Simulation summary

Within PBEsol with a finer k-mesh on r2SCAN+rVV10 geometries, the short-circuited W(110)/Pca2_1-Hf$_{0.5}$Zr$_{0.5}$O$_{2}$(001)/W(110) heterostructure (8 cation planes thick, ordered alloy, bcc W strained to fit the film, abrupt single-domain model, polarization counted from cubic fluorite, with Nb in place of all the outermost cations and 1/2 O added for each outermost cation at its top interface, at the bottom electrode) (remark: the same calculation in r2SCAN+rVV10 missed its lab check; includes any change in the interface's bonding) is found to have an electron barrier change ΔΦ$_{n}$ upon polarization switching (away from the electrode minus toward it) of -0.32 eV.